Simulation summary

crystal & case & method & remark & result \\
\hline
Σ33(554)[1$\bar{1}$0] symmetric tilt GB in fcc Al & - & RPBE & not checked against measurements & work of separation 1.22 J/m² \\
(11$\bar{2}$4) twin boundary in TaN of WC structure type & - & RPBE & not checked against measurements & work of separation 3.03 J/m² \\
Σ35 (513)[11-2] symmetric tilt grain boundary in diamond-cubic Si & - & DFT-r2SCAN & not checked against measurements & work of separation 2.96 J/m² \\
the Σ33 (714)[11-2] symmetric tilt grain boundary in rock-salt TiN & - & RPBE & not checked against measurements & work of separation 1.97 J/m² \\
D022 Al3Nb(112) / 2.4 O atoms per nm² / D022 Al3Nb(112) junction & listed from the bottom up, close-packed rows parallel, the two leads aligned & DFT-PBEsol & the same calculation in r2SCAN missed its lab check; an idealized interface & work of separation (at the weakest cut) 2.88 J/m² \\
symmetric Σ21 (4$\bar{2}$1) [11$\bar{2}$] tilt boundary in FCC Ag & - & DFT-r2SCAN & not checked against measurements & work of separation 1.70 J/m² \\
Σ9 (110) twist grain boundary in fcc Cu & - & RPBE & not checked against measurements; the cut leaves faces that lie above the crystal's plain ones & work of separation 1.97 J/m² \\
Σ3 (111)[1-10] symmetric tilt grain boundary in fluorite NiSi2 & - & DFT-PBEsol & not checked against measurements & work of separation 1.54 J/m² \\